{"compound": "monoclinic HfO2", "system": "Ca-for-Hf substitution (Ca_Hf), charge -1, spin 1/2, about C1 symmetry, nucleus: Hf with 7 O at 2.05 to 2.24 Å, 3.84 Å from the atom with the most spin", "method": "r2SCAN on HSE06 geometries", "remark": "this charge is never the stable one", "net spin on the atom (in its Voronoi cell) [electrons]": -0.001}